First-principles data

Q: What does PBE0-D3(BJ)//ωB97M-V give for the gas-phase reaction InI3 + H2O → InI2(OH) + HI (remark: not checked against measurements; the saddle lies below the separated products; the barrier from the reactants' complex may be much higher)?
A: The enthalpy of activation at 298 K (one step, relative to separated reactants) is 83.1 kJ mol⁻¹.

Task: estimate the r2SCAN+rVV10 result for the reaction La(NH3)* + NH3(g) → La(NH3)2* at a top La atom (originally bonded to 9 F) on LaF3 (0001) (1.33 nm² slab cell) (remark: not checked against measurements; a state may be metastable).
Answer: reaction energy for uptake of the ligand -0.14 eV

Task: estimate the HSE06 on r2SCAN geometries result for an In atom (neighbours O at 2.11, 2.11, 2.18, 2.24, 2.25 and 2.32 Å; nearest metal Zn at 2.93 Å; 4.83 Å from the defect) at an O vacancy (charge +1; the missing O was bonded to 1 Ga and 2 Zn; nearest metals Ga at 1.7 Å, Zn at 2.1 Å, Zn at 2.4 Å, Ga at 3.2 Å and Ga at 3.4 Å) in a-InGaZnO4 (remark: a learned potential made the glass; it may ionize in a larger cell; this form is never the stable one in HSE06).
Answer: s-projected atomic spin population (PAW sphere) 0.009 electrons, atomic p spin population (PAW sphere) 0.004 electrons and nd↑ − nd↓ in the atom's PAW sphere 0.001 electrons

Q: What does HSE06 on r2SCAN geometries give for an O atom (bonded to 4 Zn; 3.27 Å from the defect) at an O vacancy holding one H (charge +1; as H on metal; the missing O was bonded to 1 In, 1 Ga and 2 Zn; nearest metals Zn at 2.0 Å, Zn at 2.0 Å, In at 2.2 Å, Ga at 2.5 Å and Zn at 3.4 Å) in amorphous In-Ga-Zn-O (In:Ga:Zn = 1:1:2) (remark: such values missed their lab check; a learned potential made the glass)?
A: The ¹⁷O NMR quadrupolar coupling parameter C_Q is -0.81 MHz.

Q: What does r²SCAN give for HfO2 (hafnium(IV) oxide) [P21/c] (baddeleyite structure, a < b < c, β = 100°, (110)[001] shear, all other stress components relaxed)?
A: The true shear stress τ at γ = 13.6% is 11.1 GPa.

Task: estimate the transition-state theory on r2SCAN+rVV10 result for the reaction MoO2Br* + H2 → MoHO2* + HBr on N-bound MoO2Br fragment from the reaction of MoO2Br2 with surface N-H (byproduct HBr) on amorphous Si3N4 having 4.3 NH2 and 4.3 NH per nm² (cell footprint 1.16 nm², gas pressure set to 10 Pa) (remark: not checked against measurements; its edge-sharing tetrahedra may be unusually reactive; one patch of a glass that a learned potential made; the adsorbed by-product has given its proton to another atom; the precursor's own reaction is doubtful; the slab has a lower form).
Answer: log10(k_rev/s⁻¹) at 250 °C 8.4, EA (Arrhenius) for volatile product desorption at 250 °C 0.70 eV, log10 A (s⁻¹) for desorption of the gaseous product at 250 °C 15.6 and log10 of the desorption rate constant of the gaseous product in s⁻¹ at 250 °C 8.8

Q: What does r²SCAN give for GaAs (gallium monoarsenide) [F-43m] (uniaxial tension along [100] superimposed on a constant hydrostatic tensile stress of 2 GPa, other stress components relaxed, stress and strain relative to the hydrostatic state)?
A: The tensile stress (true) at 30% extension is 18.8 GPa, the tensile stress (true) at 32.5% extension is 19.0 GPa, the tensile stress (true) at 35% extension is 18.7 GPa and the tensile stress (true) at 37.5% extension is 18.2 GPa.

Task: estimate the r2SCAN+rVV10 result for EtSH adsorbed on Si0.5Ge0.5(100)-(2×1), with one H on each dimer atom (molecularly adsorbed at 0.82 per nm²) (remark: not checked against measurements; one random arrangement of the alloy).
Answer: E_ads (negative for stable adsorption) -0.28 eV

Task: estimate the rev-vdW-DF2 result for the reaction Ru(C6H6)(chd)* → Ru(cyclo[CCHCHCHCHCH])(chd)* + H* on Ru(0001) precovered with 7.5 H per nm² (1.59 nm² cell, chd: 1,3-cyclohexadiene).
Answer: r(C···H) of the scissile bond in the transition structure 1.55 Å, absolute value of the transition-state imaginary frequency, frozen slab 826 1/cm, net adsorbate charge at the transition state from Bader analysis -0.13 e and ZPVE correction to the forward barrier height -0.15 eV

Q: What does r2SCAN+rVV10 give for a free-standing (111) film of 4 cation layers cut from polar orthorhombic (Pca21) ZrO2 (polar axis c, with 4 H2O taken up on each face and 1 × (H⁺ taken off on the positive face and H⁺ added on the negative face) per 46 Å² cell) (remark: the same calculation in HSE06 missed its lab check; some molecules are loosely bound and turn easily; sensitive to the arrangement of H; the k-mesh can miss a band edge)?
A: The IE from the bulk valence band edge (P⁺ face) is 6.28 eV and the ionisation potential from the bulk valence band maximum at the negatively polarised face is 5.48 eV.

Task: estimate the RPBE result for the Σ65 (740)[001] symmetric tilt grain boundary in fcc Rh (remark: not checked against measurements).
Answer: separation work 3.10 J/m^2

Q: What does r²SCAN give for a Ga atom (bonded to 5 O; to 4 O without the defect; 2.39 Å from the defect) at an O vacancy (charge +2; the missing O was bonded to 2 In and 1 Ga; nearest metals In at 2.3 Å, In at 2.3 Å, Ga at 2.4 Å, Zn at 2.6 Å and Zn at 3.4 Å) in amorphous In-Ga-Zn-O (In:Ga:Zn = 4:2:3) (remark: not checked against measurements; a learned potential made the glass; without the cell's charged background, about 0.2 eV higher per unit of positive charge; with the core hole its sign may differ)?
A: The initial-state Ga 1s binding energy relative to the average for gallium in the defect-free film is 0.46 eV and the initial-state gallium 1s core-electron binding energy minus that of the same atom without the defect is 0.47 eV.